Calculated properties

[DD-RSH-CAM with spin-orbit coupling] Zn4Te3S (space group P-43m): computed band gap = 2.17 eV
[r²SCAN+U] BaNiO2 (space group P2_12_12_1): computed band gap = 2.69 eV